| formula | space group | functional | result |
|---|---|---|---|
| Y2Ni2Au | Cmmm | r2SCAN meta-GGA | elastic constant (C44) 25.0 GPa; elastic constant (C55) 47.0 GPa; elastic constant (C66) 23.2 GPa |
| Y6As2P3S | C2/m | r2SCAN meta-GGA | elastic constant (C46) -8.2 GPa |
| La2Co3Ni | R-3m | r2SCAN meta-GGA | elastic constant (C11) 150 GPa; elastic constant (C12) 98.2 GPa; elastic constant (C13) 54.5 GPa; elastic constant (C33) 108 GPa; elastic constant (C44) 35.1 GPa; elastic constant (C14) 6.7 GPa |
| La6Ge3I5 | C2/m | r2SCAN+rVV10 | elastic constant (C46) -3.9 GPa |
| C17H12FNO | P-1 | r2SCAN+rVV10 | elastic constant (C45) 1.6 GPa; elastic constant (C46) -1.0 GPa; elastic constant (C56) -0.2 GPa |
| CuC10N3H9Cl2 | C2 | r2SCAN+rVV10 | elastic constant (C11) 20.0 GPa; elastic constant (C12) 5.5 GPa; elastic constant (C13) 12.8 GPa; elastic constant (C22) 43.8 GPa; elastic constant (C23) 10.6 GPa; elastic constant (C33) 21.7 GPa |
| Ti5WRh4 | P4/mmm | r2SCAN meta-GGA | elastic constant (C11) 235 GPa; elastic constant (C12) 234 GPa; elastic constant (C13) 141 GPa; elastic constant (C33) 328 GPa; elastic constant (C44) 61.9 GPa; elastic constant (C66) 68.9 GPa |
| BiCu2VO6 | P-1 | r2SCAN meta-GGA | elastic constant (C45) -0.5 GPa; elastic constant (C46) 0.0 GPa; elastic constant (C56) -5.8 GPa |
| W2Mo5 | R-3m | r2SCAN meta-GGA | elastic constant (C11) 463 GPa; elastic constant (C12) 187 GPa; elastic constant (C13) 207 GPa; elastic constant (C33) 446 GPa; elastic constant (C44) 152 GPa; elastic constant (C14) -25.1 GPa |
| Sc5Cu4Ag | P4/mmm | r2SCAN meta-GGA | elastic constant (C11) 140 GPa; elastic constant (C12) 71.3 GPa; elastic constant (C13) 73.0 GPa; elastic constant (C33) 137 GPa; elastic constant (C44) 51.5 GPa; elastic constant (C66) 48.9 GPa |
| La2CoS | Cmcm | r2SCAN+rVV10 | elastic constant (C44) 23.8 GPa; elastic constant (C55) 59.3 GPa; elastic constant (C66) 21.1 GPa |
| RbAg2IBr2 | P21/m | r2SCAN+rVV10 | elastic constant (C11) 20.2 GPa; elastic constant (C12) 12.4 GPa; elastic constant (C13) 9.6 GPa; elastic constant (C22) 34.0 GPa; elastic constant (C23) 11.1 GPa; elastic constant (C33) 16.4 GPa |
| YSc2RhAl3Si2 | Amm2 | r2SCAN meta-GGA | elastic constant (C11) 212 GPa; elastic constant (C12) 70.1 GPa; elastic constant (C13) 72.6 GPa; elastic constant (C22) 213 GPa; elastic constant (C23) 51.4 GPa; elastic constant (C33) 203 GPa |
| Ga5P3Te3 | Pmm2 | r2SCAN+rVV10 | elastic constant (C11) 121 GPa; elastic constant (C12) 17.9 GPa; elastic constant (C13) 41.1 GPa; elastic constant (C22) 112 GPa; elastic constant (C23) 41.9 GPa; elastic constant (C33) 96.5 GPa |
| Ti4CrIn3 | P4/mmm | r2SCAN meta-GGA | elastic constant (C11) 193 GPa; elastic constant (C12) 60.6 GPa; elastic constant (C13) 93.2 GPa; elastic constant (C33) 125 GPa; elastic constant (C44) 78.7 GPa; elastic constant (C66) 56.9 GPa |
| Na7Al(CO3)2(HCO3)2F4 | P-1 | r2SCAN meta-GGA | elastic constant (C11) 85.8 GPa; elastic constant (C12) 38.2 GPa; elastic constant (C13) 32.7 GPa; elastic constant (C22) 86.4 GPa; elastic constant (C23) 29.4 GPa; elastic constant (C33) 150 GPa |
| Ag4MnGe2S7 | Cc | r2SCAN meta-GGA | elastic constant (C44) 14.3 GPa; elastic constant (C55) 18.7 GPa; elastic constant (C66) 13.0 GPa; elastic constant (C15) 5.3 GPa; elastic constant (C25) -1.0 GPa; elastic constant (C35) 4.7 GPa |
| CaCl2-type calcium bromide | Pnnm | r2SCAN+rVV10 | elastic constant (C44) 11.5 GPa; elastic constant (C55) 8.4 GPa; elastic constant (C66) 27.0 GPa |
| Pd2CuAu2 | C2/m | r2SCAN meta-GGA | elastic constant (C46) 14.2 GPa |
| PdCu2Zn5 | I4/mmm | r2SCAN meta-GGA | elastic constant (C11) 179 GPa; elastic constant (C12) 87.7 GPa; elastic constant (C13) 130 GPa; elastic constant (C33) 139 GPa; elastic constant (C44) 85.0 GPa; elastic constant (C66) 50.0 GPa |
| Cu2Fe3Nb(PO4)6 | P1 | r2SCAN+U | elastic constant (C45) 7.9 GPa; elastic constant (C46) -1.5 GPa; elastic constant (C56) 4.7 GPa |
| Ca(HF2)2 | Fddd | r2SCAN meta-GGA | elastic constant (C11) 131 GPa; elastic constant (C12) 71.4 GPa; elastic constant (C13) 32.9 GPa; elastic constant (C22) 101 GPa; elastic constant (C23) 43.7 GPa; elastic constant (C33) 65.6 GPa |
| caoxite (CaC2O4·3H2O) | - | r2SCAN+rVV10 | elastic constant (C11) 58.4 GPa; elastic constant (C12) 18.1 GPa; elastic constant (C13) 22.6 GPa; elastic constant (C22) 45.8 GPa; elastic constant (C23) 26.7 GPa; elastic constant (C33) 71.6 GPa |
| Fe5CoSi2 | P-4m2 | r2SCAN meta-GGA | elastic constant (C11) 337 GPa; elastic constant (C12) 56.5 GPa; elastic constant (C13) 163 GPa; elastic constant (C33) 248 GPa; elastic constant (C44) 147 GPa; elastic constant (C66) 31.1 GPa |
| HgAl2S4 | Fd-3m | r2SCAN meta-GGA | elastic constant (C11) 111 GPa; elastic constant (C12) 76.7 GPa; elastic constant (C44) 56.6 GPa |
| W2IrPt | Pmm2 | r2SCAN meta-GGA | elastic constant (C44) 187 GPa; elastic constant (C55) 161 GPa; elastic constant (C66) 174 GPa |
| Fe4Pd5Au | P4/mmm | r2SCAN meta-GGA | elastic constant (C11) 286 GPa; elastic constant (C12) 92.9 GPa; elastic constant (C13) 143 GPa; elastic constant (C33) 240 GPa; elastic constant (C44) 74.2 GPa; elastic constant (C66) 31.4 GPa |
| Ca2LaSnO | P4/mmm | r2SCAN meta-GGA | elastic constant (C11) 106 GPa; elastic constant (C12) 46.7 GPa; elastic constant (C13) 37.6 GPa; elastic constant (C33) 125 GPa; elastic constant (C44) 37.3 GPa; elastic constant (C66) 58.3 GPa |
| BiZnO2F | P21/m | r2SCAN+rVV10 | elastic constant (C11) 41.4 GPa; elastic constant (C12) 23.6 GPa; elastic constant (C13) 33.8 GPa; elastic constant (C22) 151 GPa; elastic constant (C23) 105 GPa; elastic constant (C33) 110 GPa |
| SrYIn2 | P4/mmm | r2SCAN meta-GGA | elastic constant (C11) 53.0 GPa; elastic constant (C12) 36.5 GPa; elastic constant (C13) 36.5 GPa; elastic constant (C33) 59.5 GPa; elastic constant (C44) 36.1 GPa; elastic constant (C66) 42.5 GPa |
| CrMnIrGa | F-43m | r2SCAN meta-GGA | elastic constant (C11) 210 GPa; elastic constant (C12) 144 GPa; elastic constant (C44) 131 GPa |
| Ti5Mo3 | Pmm2 | r2SCAN meta-GGA | elastic constant (C44) 18.4 GPa; elastic constant (C55) 3.3 GPa; elastic constant (C66) 26.9 GPa |